Calculated properties

1. glassy InGaZnO4, O atom (bonded to 1 In and 2 Ga; 3.66 Å from the defect) at an O vacancy (charge 0; the missing O was bonded to 1 In, 2 Ga and 1 Zn; nearest metals In at 1.6 Å, Zn at 2.0 Å, Ga at 2.3 Å, Ga at 2.5 Å and Ga at 2.8 Å): LAK on r²SCAN geometries (remark: such values missed their lab check; a learned potential made the glass) oxygen-17 quadrupolar coupling C_Q 4.58 MHz
2. a-InGaO (In:Ga = 1:1), O atom (bonded to 2 In and 1 Ga; 2.52 Å from the defect) at interstitial H (charge -1; as H on metal; nearest metals Ga at 1.7 Å, Ga at 2.2 Å, In at 2.3 Å, In at 2.9 Å and Ga at 3.1 Å): DFT-r2SCAN (remark: such values missed their lab check; a learned potential made the glass; usually not the lowest form at this charge; includes a lasting rearrangement of the glass) oxygen-17 quadrupolar coupling C_Q 3.62 MHz, EFG asymmetry parameter η 0.14
3. In-Ga-Zn oxide (amorphous, 1:1:4 metal atomic ratio), O atom (bonded to 1 In and 3 Zn at 1.92 to 2.15 Å), defect-free, quenched sample 2: LAK on r²SCAN geometries (remark: such values missed their lab check; a learned potential made the glass) oxygen-17 quadrupolar coupling C_Q -3.20 MHz
4. In-Ga-Zn oxide (amorphous, 2:2:1 metal atomic ratio), O atom (bonded to 3 In and 1 Ga; 3.96 Å from the defect) at interstitial H (charge -1; as a hydroxyl; nearest metals Zn at 2.5 Å, In at 2.6 Å, In at 2.6 Å, Zn at 2.9 Å and Ga at 3.0 Å): LAK on r²SCAN geometries (remark: such values missed their lab check; a learned potential made the glass; metals trap two of the electrons, and in HSE06 such forms are almost never as stable as charge +1; includes a lasting rearrangement of the glass) oxygen-17 quadrupolar coupling C_Q 2.35 MHz
5. a-InGaO (In:Ga = 1:2), O atom (bonded to 1 In and 2 Ga; 3.78 Å from the defect) at an O vacancy holding one H (charge +1; as H on metal; the missing O was bonded to 1 In and 3 Ga; nearest metals Ga at 2.1 Å, Ga at 2.1 Å, In at 2.2 Å, Ga at 2.4 Å and Ga at 3.2 Å): LAK on r²SCAN geometries (remark: such values missed their lab check; a learned potential made the glass) oxygen-17 quadrupolar coupling C_Q 2.94 MHz
6. In-Ga-Zn oxide (amorphous, 10:1:1 metal atomic ratio), O atom (bonded to 3 In and 1 Zn; to 2 In and 1 Zn without the defect; 3.26 Å from the defect) at an O vacancy holding two H (charge 0; as two H on metals; the missing O was bonded to 3 In and 1 Zn; nearest metals In at 2.1 Å, In at 2.2 Å, Zn at 2.3 Å, In at 3.1 Å and In at 3.2 Å): HSE06 on r²SCAN geometries (remark: such values missed their lab check; a learned potential made the glass) oxygen-17 quadrupolar coupling C_Q 2.70 MHz
7. amorphous In-Ga-Zn oxide (In:Ga:Zn = 4:1:1), O atom (bonded to 3 In and 1 Zn; 3.15 Å from the defect) at an O vacancy (charge +2; the missing O was bonded to 4 In; nearest metals In at 2.3 Å, In at 2.3 Å, In at 2.5 Å, In at 2.6 Å and Ga at 3.7 Å): HSE06 on r²SCAN geometries (remark: such values missed their lab check; a learned potential made the glass) oxygen-17 quadrupolar coupling C_Q 2.86 MHz
8. amorphous In-Ga-Zn oxide (In:Ga:Zn = 5:1:6), O atom (bonded to 3 In and 1 Ga at 1.93 to 2.35 Å), defect-free, quenched sample 4: HSE06 on r²SCAN geometries (remark: such values missed their lab check; a learned potential made the glass) oxygen-17 quadrupolar coupling C_Q -2.23 MHz
9. amorphous In-Ga-Zn oxide (In:Ga:Zn = 4:2:3), O atom (bonded to 2 In and 1 Ga; 3.95 Å from the defect) at interstitial H (charge -1; as a hydroxyl; nearest metals Zn at 2.3 Å, Ga at 2.5 Å, Zn at 2.6 Å, In at 2.8 Å and Zn at 2.9 Å): HSE06 on r²SCAN geometries (remark: such values missed their lab check; a learned potential made the glass; it may ionize in a larger cell; metals trap two of the electrons, and in HSE06 such forms are almost never as stable as charge +1; includes a lasting rearrangement of the glass) oxygen-17 quadrupolar coupling C_Q 5.42 MHz
10. In-Ga-Zn oxide (amorphous, 1:3:2 metal atomic ratio), O atom (bonded to 2 Ga and 1 Zn at 1.85 to 1.94 Å) (the lower in coupling of 2 such), defect-free, quenched sample 1: r²SCAN with semicore states (remark: such values missed their lab check; a learned potential made the glass) oxygen-17 quadrupolar coupling C_Q 5.51 MHz
11. a-InGaO (In:Ga = 3:1), O atom (bonded to 2 In and 1 Ga; 3.42 Å from the defect) (the higher in coupling of 2 such) at interstitial H (charge +1; as a hydroxyl; nearest metals In at 2.5 Å, In at 2.7 Å, In at 2.7 Å, Ga at 2.8 Å and Ga at 2.9 Å): DFT-r2SCAN (remark: such values missed their lab check; a learned potential made the glass; includes a lasting rearrangement of the glass) oxygen-17 quadrupolar coupling C_Q 6.24 MHz, EFG asymmetry parameter η 0.46
12. a-GaZnO (Ga:Zn = 1:1), O atom (bonded to 1 Ga and 3 Zn at 1.83 to 2.07 Å), defect-free, quenched sample 1: HSE06 on r²SCAN geometries (remark: such values missed their lab check; a learned potential made the glass) oxygen-17 quadrupolar coupling C_Q 2.82 MHz